Simulation summary

crystal  space group  functional  remark  hole effective mass (harmonic mean over directions) [mₑ]
MoO3-II  P21/m  SCAN  doubtful  1.709
TeSeO6  P21/c  DFT-PBE  doubtful  1.851